Within r2SCAN, EuNaP3O9 (space group P-1, triclinic) is found to have an electron mass (at 14° from a) of 0.48 m_e, an electron mass (at 21° from [1−1−1]) of 0.51 m_e and an electron mass (at 20° from the normal to the ac plane) of 0.57 m_e.
Ca3Au2Ga (space group P4/mmm) was studied in r2SCAN, where its colour CIELAB (L*) equals 78, its colour CIELAB (a*) equals 6, its colour CIELAB (b*) equals 7 and its colour CIELAB (C*) equals 9.
HfRb2I2Cl4 (space group I4/mmm, tetragonal) was studied in r2SCAN+rVV10, where its distance to the next valence band equals 0.00 eV.
Sn2Au15La2 (space group R-3m, rhombohedral) was studied in r2SCAN, where its electrons per atom (filled shells, La 5d) equals 2.0, its band centre from the Fermi level (filled shells, La 5d) equals -3.23 eV, its electrons per atom (filled shells, La 4f) equals 0.2, its band centre from the Fermi level (filled shells, La 4f) equals -2.55 eV, its electrons per atom (filled shells, Au 5d) equals 9.7 and its band centre from the Fermi level (filled shells, Au 5d) equals -4.57 eV.
Ga2CuPt (space group P-1, triclinic) was studied in r2SCAN, where its reflectance (450 nm) equals 55 %, its reflectance (550 nm) equals 61 %, its reflectance (633 nm) equals 63 % and its reflectance (650 nm) equals 63 %.
Fe2CoKCl8 (space group P1, triclinic) was studied in r2SCAN+U+rVV10, where its mean electron effective mass equals 15.00 electron masses.
Sr4SbAsN (space group Cmcm, orthorhombic) was studied in r2SCAN+rVV10, where its formation energy equals -1.12 eV per atom.
CrO2Cl2 (space group P21) was studied in r2SCAN+rVV10, where its electron density of states mass equals 8.1 m_e, its effective density of conduction states at 300 K equals 5.8e+20 per cm³, its distance to the next conduction band equals 0.00 eV, its hole mass equals 8.8 m_e, its hole density of states mass equals 15 m_e and its effective density of valence states at 300 K equals 1.5e+21 per cm³.